First-principles data

r²SCAN predicts that C on the Si site at the coincidence interface between tetragonal MoSi₂(110) and Ta-terminated TaN(0001) in the WC structure (site of lowest segregation energy, one solute atom per 0.71 nm², near-coincidence match of 4:9 surface cells, in-plane rotation 0.1°, misfit accommodated by straining TaN 2.8% and 2.5%) (remark: an idealized interface, with no sites tried inside the TaN) has a distance between the carbon solute and its closest silicon neighbor of 1.89 Å, a distance between the carbon solute and its closest tantalum neighbor of 2.17 Å, a distance between the carbon solute and its closest molybdenum neighbor of 2.33 Å, a q_Bader of the C solute of -1.90 e and a volume of the Voronoi polyhedron around the C solute of 12.4 Å3.